Compound & Symmetry & Case & Functional & Remark & Result \\
\hline
monoclinic zirconium(IV) oxide & - & N–Ti defect pair (NO–TiZr), charge +2, spin 1/2, on the O site with 3 Zr at a mean 2.09 Å, about C1 symmetry, nucleus: Ti with 6 O at 1.92 to 2.28 Å and 1 N at 2.02 Å, part of the defect, 2.02 Å from the atom with the most spin & PBEsol on HSE06 geometries & not checked against measurements & C$_Q$(⁴⁷Ti) -40.0 MHz \\
rutile titanium(IV) oxide & P4$_2$/mnm, no. 136 & Mn substituting for Ti (MnTi), charge -1, spin 2, about D2h symmetry, nucleus: Ti with 6 O at 1.89 to 2.00 Å, 2.9 Å from the atom with the most spin, mean of 2 alike & HSE06 hybrid DFT & not checked against measurements & C$_Q$(⁴⁷Ti) -21.8 MHz; EFG asymmetry parameter η 0.65 \\